Calculated properties

We ran PBE0-D3(BJ)//ωB97X-D3(BJ) on the production of CH3⁻ plus CH3CHN by dissociative attachment of a free electron to vapor-phase NiPr (parent molecule: isopropylnitrene) (remark: not checked against measurements) and found that its thermochemical threshold Eth(0 K) is 1.01 eV.
We ran r2SCAN+rVV10//rev-vdW-DF2 on the surface reaction SiHCl* → SiCl* + H* on the Si-terminated PtSi(011) surface (axes b < a < c) (remark: the same calculation in rev-vdW-DF2 missed its lab check) and found that its activation energy (Ea) relative to the adsorbed reactant state is 0.41 eV.
When an interstitial P atom in 3R-molybdenum disulfide (in the growth that favours it most, with chemical potentials relative to the elements of 0 eV for P) is calculated with r2SCAN+rVV10 with HSE06 band edges (remark: a lower state may be missing; not checked against measurements), the formation energy (charge +2, Fermi level at VBM) is 3.35 eV, the formation energy (charge 0, Fermi level at VBM) is 3.27 eV, the formation energy (charge -1, Fermi level at VBM) is 3.49 eV and the E_form (EF at midgap) is 2.78 eV.
We ran optB88-vdW//rev-vdW-DF2 on surface decomposition of SiClF2* to SiClF* + F* on the Si termination of Mo3Si(110) (remark: the same calculation in rev-vdW-DF2 missed its lab check) and found that its activation energy (Ea) relative to the adsorbed reactant state is 0.68 eV.